Computed values

[r2SCAN] tetragonal Ca4RhP (space group P4/mmm): plasma frequency ωp = 3.18 eV, r.m.s. Fermi speed = 4.13 ×10⁵ m/s, λ × ρ0 = 21.1 ×10⁻¹⁶ Ω m², lowest Drude plasma frequency = 2.36 eV, plasma frequency along the direction where it is highest = 3.52 eV, resistivity scaling figure of merit ρλ for the best axis = 17.9 ×10⁻¹⁶ Ω m²
[r2SCAN] monoclinic Y5NbN6 (space group C2/m): plasma frequency ωp = 4.25 eV, r.m.s. Fermi speed = 6.48 ×10⁵ m/s, λ × ρ0 = 18.1 ×10⁻¹⁶ Ω m², lowest Drude plasma frequency = 4.14 eV, plasma frequency along the direction where it is highest = 4.32 eV, resistivity scaling figure of merit ρλ for the best axis = 17.1 ×10⁻¹⁶ Ω m²
[r2SCAN] tetragonal Sc2Ni2In (space group P4/mbm): plasma frequency ωp = 3.35 eV, r.m.s. Fermi speed = 3.85 ×10⁵ m/s, λ × ρ0 = 18.5 ×10⁻¹⁶ Ω m², lowest Drude plasma frequency = 2.67 eV, plasma frequency along the direction where it is highest = 4.40 eV, resistivity scaling figure of merit ρλ for the best axis = 12.0 ×10⁻¹⁶ Ω m²
[r2SCAN] monoclinic Nb3Te2 (space group P21/m): plasma frequency ωp = 2.61 eV, r.m.s. Fermi speed = 3.26 ×10⁵ m/s, λ × ρ0 = 25.8 ×10⁻¹⁶ Ω m², lowest Drude plasma frequency = 1.96 eV, plasma frequency along the direction where it is highest = 3.21 eV, resistivity scaling figure of merit ρλ for the best axis = 17.5 ×10⁻¹⁶ Ω m²
[r2SCAN] Zr6As2N (space group C2/m): plasma frequency ωp = 2.88 eV, r.m.s. Fermi speed = 3.23 ×10⁵ m/s, λ × ρ0 = 20.2 ×10⁻¹⁶ Ω m², lowest Drude plasma frequency = 1.85 eV, plasma frequency along the direction where it is highest = 3.76 eV, resistivity scaling figure of merit ρλ for the best axis = 12.2 ×10⁻¹⁶ Ω m²
[r2SCAN] tetragonal ZrRhPdAl (space group I-4m2): plasma frequency ωp = 2.05 eV, r.m.s. Fermi speed = 3.29 ×10⁵ m/s, λ × ρ0 = 42.4 ×10⁻¹⁶ Ω m², lowest Drude plasma frequency = 1.76 eV, plasma frequency along the direction where it is highest = 2.52 eV, resistivity scaling figure of merit ρλ for the best axis = 27.6 ×10⁻¹⁶ Ω m²
[r2SCAN] BaAgAu4In2 (space group R-3m): plasma frequency ωp = 5.14 eV, r.m.s. Fermi speed = 7.28 ×10⁵ m/s, λ × ρ0 = 15.4 ×10⁻¹⁶ Ω m², lowest Drude plasma frequency = 2.19 eV, plasma frequency along the direction where it is highest = 6.10 eV, resistivity scaling figure of merit ρλ for the best axis = 11.3 ×10⁻¹⁶ Ω m²
[r2SCAN] La6In5Ge (space group Cmmm): plasma frequency ωp = 3.05 eV, r.m.s. Fermi speed = 3.76 ×10⁵ m/s, λ × ρ0 = 22.9 ×10⁻¹⁶ Ω m², lowest Drude plasma frequency = 2.53 eV, plasma frequency along the direction where it is highest = 3.31 eV, resistivity scaling figure of merit ρλ for the best axis = 19.9 ×10⁻¹⁶ Ω m²
[r2SCAN] BaPdZn6 (space group P4/mmm): plasma frequency ωp = 5.08 eV, r.m.s. Fermi speed = 6.50 ×10⁵ m/s, λ × ρ0 = 13.4 ×10⁻¹⁶ Ω m², lowest Drude plasma frequency = 3.96 eV, plasma frequency along the direction where it is highest = 5.56 eV, resistivity scaling figure of merit ρλ for the best axis = 11.2 ×10⁻¹⁶ Ω m²
[r2SCAN] Sr2CuAu4Ge3 (space group P-4m2): plasma frequency ωp = 4.50 eV, r.m.s. Fermi speed = 6.81 ×10⁵ m/s, λ × ρ0 = 17.6 ×10⁻¹⁶ Ω m², lowest Drude plasma frequency = 3.63 eV, plasma frequency along the direction where it is highest = 4.87 eV, resistivity scaling figure of merit ρλ for the best axis = 14.7 ×10⁻¹⁶ Ω m²
[r2SCAN+rVV10] cubic Ba4BiTe3 (space group Pm-3m): plasma frequency ωp = 1.77 eV, r.m.s. Fermi speed = 3.65 ×10⁵ m/s, λ × ρ0 = 61.4 ×10⁻¹⁶ Ω m², current spin polarization = -86 %
[r2SCAN] Mg16PdAl12 (space group Cm): plasma frequency ωp = 3.97 eV, r.m.s. Fermi speed = 6.02 ×10⁵ m/s, λ × ρ0 = 20.1 ×10⁻¹⁶ Ω m², lowest Drude plasma frequency = 3.91 eV, plasma frequency along the direction where it is highest = 4.02 eV, resistivity scaling figure of merit ρλ for the best axis = 19.4 ×10⁻¹⁶ Ω m²
[r2SCAN] monoclinic SrRhPb (space group C2/m): plasma frequency ωp = 3.32 eV, r.m.s. Fermi speed = 4.94 ×10⁵ m/s, λ × ρ0 = 23.5 ×10⁻¹⁶ Ω m², lowest Drude plasma frequency = 1.82 eV, plasma frequency along the direction where it is highest = 4.82 eV, resistivity scaling figure of merit ρλ for the best axis = 11.9 ×10⁻¹⁶ Ω m²
[r2SCAN] inverse Heusler Mn2NiGa (space group F-43m): plasma frequency ωp = 4.29 eV, r.m.s. Fermi speed = 4.31 ×10⁵ m/s, λ × ρ0 = 12.0 ×10⁻¹⁶ Ω m², current spin polarization = -25 %
[r2SCAN] tetragonal Ti5S4 (space group I4/m): plasma frequency ωp = 2.30 eV, r.m.s. Fermi speed = 1.93 ×10⁵ m/s, λ × ρ0 = 20.1 ×10⁻¹⁶ Ω m², lowest Drude plasma frequency = 2.18 eV, plasma frequency along the direction where it is highest = 2.35 eV, resistivity scaling figure of merit ρλ for the best axis = 19.6 ×10⁻¹⁶ Ω m²
[r2SCAN] tetragonal Ag4Au4Sb (space group I4/mmm): plasma frequency ωp = 5.89 eV, r.m.s. Fermi speed = 9.39 ×10⁵ m/s, λ × ρ0 = 13.8 ×10⁻¹⁶ Ω m², lowest Drude plasma frequency = 5.86 eV, plasma frequency along the direction where it is highest = 5.94 eV, resistivity scaling figure of merit ρλ for the best axis = 12.6 ×10⁻¹⁶ Ω m²